Computed values

Task: estimate the r2SCAN+rVV10 on r2SCAN geometries result for (10-10) cleavage of zinc metal (Zn) (P6$_{3}$/mmc) (split where the atomic layer spacing is 1.51 Å) (remark: not checked against measurements).
Answer: rigid work of separation (both faces together, unrelaxed) 2.48 J/m² and peak traction (in rigid separation, estimated at r2SCAN's peak opening) 17.0 GPa

Task: estimate the r2SCAN+rVV10 result for a free-standing (110) film of 8 cation layers cut from polar orthorhombic (Pca21) ZrO2 (polar axis c, with 3 HF taken up on each face per 37 Å² cell) (remark: not checked against measurements).
Answer: surface stress along the cell's 5.08 Å edge (positive if tensile) -0.08 N/m, surface stress perpendicular to the cell's 5.08 Å edge (positive if tensile) -0.19 N/m and magnitude of the shear surface stress along the cell's 5.08 Å edge 0.00 N/m

Q: What does HSE06 on r2SCAN geometries give for an O atom (bonded to 1 In and 2 Zn at 1.91 to 2.01 Å) in amorphous InGaZnO$_{4}$ with a low mass density of 5.24 g cm⁻³ (quenched, defect-free, sample ID 6) (remark: such values missed their lab check; a learned potential made the glass; the sign means little, as η is near 1)?
A: The quadrupole coupling C_Q of ¹⁷O is -4.90 MHz.

Q: What does HSE06 on r2SCAN geometries give for an O atom (bonded to 2 In and 1 Ga; 3.14 Å from the defect) at an O vacancy (charge +2; the missing O was bonded to 3 In; nearest metals In at 2.4 Å, In at 2.6 Å, In at 2.9 Å, In at 2.9 Å and Zn at 3.2 Å) in amorphous In-Ga-Zn oxide (In:Ga:Zn = 10:1:1) (remark: such values missed their lab check; a learned potential made the glass; the sign means little, as η is near 1)?
A: The quadrupole coupling C_Q of ¹⁷O is 4.74 MHz.

Q: What does ωB97M-V//ωB97X-D3(BJ) give for the gas-phase formation of H⁻ and BH$_{2}$(PH$_{3}$) from the loosely held adduct BH$_{3}$(PH$_{3}$)⁻ (remark: not checked against measurements; the ion is at best metastable; a dipole-bound anion wouldn't show in this basis)?
A: The dissociation energy at 0 K is 2.95 eV.

Q: What does CCSD(T)//PBE0-D3(BJ) give for the gas-phase reaction SiH3(NiPr2) → SiH(NiPr2) + H2?
A: The reaction enthalpy at 298 K is 143.2 kJ/mol.

Task: estimate the r2SCAN+rVV10 result for Ir on free-standing pristine 1L 1H-MoS$_{2}$ under +6% biaxial strain (tensile) (at its energetically most favourable site).
Answer: distance from the sheet's mid-plane 0.00 Å, Bader charge of Ir 0.10 e, Hirshfeld moment of Ir 0.07 μB, net spin moment 1 μB, shortest Ir-S distance 2.30 Å and shortest Ir-Mo distance 2.45 Å

Q: What does r2SCAN-D4//ωB97X-D3(BJ) give for gaseous Re(OH)2 (name: dihydroxorhenium) (remark: not checked against measurements; a ground state's spin is unsure)?
A: The adiabatic ionization energy is 7.37 eV and the vertical electron affinity is 0.45 eV.

Q: What does r2SCAN+rVV10 give for the polar Pca2₁ phase of ZrO$_{2}$ with 3.12 cat.% Ge (stress-free, one Zr$_{31}$GeO$_{64}$ SQS, most favourable unconstrained ferroelectric reversal path identified in a cell of 32 f.u.) (remark: not checked against measurements)?
A: The switching barrier is 17.6 meV per formula unit.

Task: estimate the RPBE//rev-vdW-DF2 result for CHNH$_{2}$(a) → NH$_{2}$(a) + CH(a), RhAl(110), Al/Rh termination (remark: not checked against measurements).
Answer: reaction energy (each species adsorbed separately) 0.36 eV

Q: What does transition-state theory on HSE06-D3(BJ)//r2SCAN+rVV10 give for the reaction MoCl5 → MoCl4* + Cl* at a full inhibitor layer of 3-hexyne (bound by hexyne + H* → C6H11*; 2.5 per nm²) on non-crystalline HfO$_{2}$ with 6.7 surface OH groups per square nanometer (1.19 nm² periodic slab, gas held at 10 Pa) (remark: not checked against measurements; an unconfirmed saddle; includes a rearrangement of the surface; one patch of a glass that a learned potential made; the adsorbed precursor is ionized, so this holds only at about one per cell; with estimated vibrations)?
A: The log10 of the rate constant of the reaction from the adsorbed state in s⁻¹ (400 °C) is 3.0.

Task: estimate the HSE06 hybrid DFT result for wurtzite GaN with Mg on 25% of the cation sites and Ta on 12.5% of the cation sites (stress-free, one quasi-random Ga30Mg12Ta6N48 cell) (remark: not checked against measurements).
Answer: electromechanical coupling kt² 4.8 %

Q: What does RPBE//rev-vdW-DF2 give for the reaction MoCp(NO)* → Mo(Cp)* + NO* on Mo(321) (remark: a lower path, on which other bonds change too, may exist)?
A: The activation barrier from the adsorbed reactant is 0.13 eV.

Task: estimate the vdW-DF2 result for Cu(111) with adsorbed GaBr$_{3}$ and no other surface species or termination layer (1.14 intact molecules per nm²) (remark: at best metastable, as a reacted form is lower in r2SCAN+rVV10).
Answer: shortest bond from adsorbate Ga to surface Cu 2.64 Å

Task: estimate the r2SCAN+rVV10//rev-vdW-DF2 result for a (110) slab of platinum dialuminide (PtAl$_{2}$) (Fm-3m) (remark: not checked against measurements).
Answer: surface energy 1.68 J/m2

Q: What does ωB97M-V//PBE0-D3(BJ) give for the gas-phase reaction Sb(iBu)3 → SbH(iBu)2 + Me2C=CH2 (remark: not checked against measurements)?
A: The activation enthalpy at 298 K (one step) is 265.8 kJ/mol, the Gibbs energy of activation at 298 K and 1 bar (one step) is 263 kJ/mol, the Gibbs energy of activation at 500 K and 1 bar (one step) is 261 kJ/mol and the Gibbs energy of activation at 700 K and 1 bar (one step) is 258 kJ/mol.

Task: estimate the rev-vdW-DF2 result for the bond scission of adsorbed HCN that gives CN* and H* on ruthenium (0001) (remark: this method missed its lab check).
Answer: activation barrier from the adsorbed reactant 0.75 eV and energy of the transition state relative to the gas-phase reactant -1.29 eV

Q: What does LAK + Boltzmann transport give for pristine Si-terminated (100) surface of MnP-type RhSi (as-cut d$_{12}$ = 1.01 Å, second layer (Rh), 1x1 surface unit cell) (remark: the same calculation in r2SCAN missed its lab check on pure metals)?
A: The diffuseness 1 - p of electron scattering (share of drift momentum lost, 0 if specular) is 0.273, the added resistivity times thickness per surface of a thick film (averaged over current directions) is 6.66 μΩ cm nm, the added resistivity times thickness per surface of a thick film (current along [010]) is 3.08 μΩ cm nm, the added resistivity times thickness per surface of a thick film (current along [001]) is 10.27 μΩ cm nm, the diffuseness 1 - p of electron scattering (share of drift momentum lost, 0 if specular) (before relaxation) is 0.186 and the added resistivity times thickness per surface of a thick film (if it were fully diffuse) is 24.41 μΩ cm nm.

Task: estimate the rev-vdW-DF2 on r2SCAN+rVV10 geometries result for the reaction Si-CH3 + HF → Si-F + CH4 of one molecule with one Si-CH3 bond in hydrogenated amorphous silicon carbonitride (a-SiCN:H, 39 at.% H, Si$_{36}$N$_{22}$C$_{28}$H$_{54}$ cell) (attack on Si bonded to 2 N and 2 C, cleaving one 1.87 Å bond to C that carries 3 H and 1 Si, at 110°, 111° and 113° to that bond, site chosen for low TS energy) (remark: the same calculation in r2SCAN+rVV10 missed its lab check on reaction energies; the glass is a bond-switching model).
Answer: reaction energy (from the free gas and the empty glass, with the by-product removed to the gas, negative if favourable) -1.49 eV

Task: estimate the r2SCAN+rVV10//rev-vdW-DF2 result for the elementary step Al(CH$_{3}$)$_{3}$Cl* + * → Al(CH$_{3}$)$_{3}$* + Cl* on RuAl(100) with Al termination (remark: the same calculation in rev-vdW-DF2 missed its lab check; an adsorbate has partly split).
Answer: activation barrier from the adsorbed reactant 0.08 eV

Task: estimate the LAK ΔSCF on r2SCAN geometries result for a Ga atom (neighbours O at 1.86, 1.89, 1.93, 1.96 and 2.00 Å; nearest metal Ga at 2.86 Å; 3.91 Å from the defect) at interstitial H (charge +1; as a hydroxyl; nearest metals Ga at 2.2 Å, Ga at 2.3 Å, Ga at 2.6 Å, Ga at 2.9 Å and Ga at 2.9 Å) in am-Ga$_{2}$O$_{3}$ (remark: not checked against measurements; a learned potential made the glass; includes a lasting rearrangement of the glass; without the cell's charged background, about 0.2 eV higher per unit of positive charge).
Answer: core-level Ga 2p binding-energy shift (relative to its element's mean in the defect-free film) -0.17 eV

Q: What does GGA-PBEsol give for the band of the O-H stretch of OH bonded to Ga (one mode per cell) at the reacting site after the step H2O(g) → OH* + H* (at two bonded surface atoms (bare Ga and bare N)) on clean GaN(10-10) (1.3 nm² cell) (remark: the product may have lower forms)?
A: The mean length of the stretching bonds is 0.978 Å.

Q: What does r2SCAN+rVV10 give for SF$_{4}$ adsorbed on clean Ge(100)-(2×2), primitive cell, buckled dimers (coverage 0.78 per nm², reacted: split into SF2 (on Ge) and 2 × F (on Ge), 2 S-F bonds opened) (remark: this method missed its lab check; other products may be lower)?
A: The reactive adsorption energy from the gas (negative if exothermic) is -3.09 eV.

Task: estimate the r2SCAN+rVV10 result for HfCp(NMe2)3 adsorbed on TiN(111), with a full layer of NH in the places of the next N (0.68 intact molecules per nm²) (remark: an idealized termination).
Answer: deformation energy of the surface 0.04 eV, deformation energy of the adsorbate 0.05 eV, interaction energy of the deformed adsorbate and surface -0.96 eV and nonlocal dispersion term of the adsorption energy -0.71 eV